First-principles data

ωB97X-D3(BJ) predicts that the vapor-phase ligand metathesis of ZrH$_{2}$Cl$_{2}$ with BH$_{3}$ giving ZrH$_{3}$Cl and BH$_{2}$Cl has a length of the reacting Zr–Cl bond in the first reactant of 2.32 angstrom, a Mayer bond order (MBO) of the reactive Zr–Cl bond in the first reactant of 1.11, a Hirshfeld atomic charge on zirconium in reactant 1 of 0.67 e, a second reactant's reacting B–H bond length of 1.20 angstrom, a B-H Mayer BO (reacting bond, reactant 2) of 0.98 and a net atomic charge of B in the second reactant from Hirshfeld analysis of 0.18 e.

ωB97X-D3(BJ) gives the vapor-phase ligand metathesis of ZrCl$_{4}$ with GeH$_{4}$ giving ZrHCl$_{3}$ and GeH$_{3}$Cl a length of the reacting Zr–Cl bond in the first reactant of 2.31 angstrom, a Mayer bond order (MBO) of the reactive Zr–Cl bond in the first reactant of 1.12, a Hirshfeld atomic charge on zirconium in reactant 1 of 0.63 e, a second reactant's reacting Ge–H bond length of 1.53 angstrom, a Ge-H Mayer BO (reacting bond, reactant 2) of 0.96 and a net atomic charge of Ge in the second reactant from Hirshfeld analysis of 0.24 e.